crystal, symmetry, method, K_0 [GPa]
BaCo8P4, I4/m, r2SCAN meta-GGA, 152
Ca2Pd6Sn, C2/m, r2SCAN meta-GGA, 106
TbBi2O4Cl, P4/mmm, r2SCAN meta-GGA, 78
V2WSe6, C2/m, r²SCAN+rVV10, 39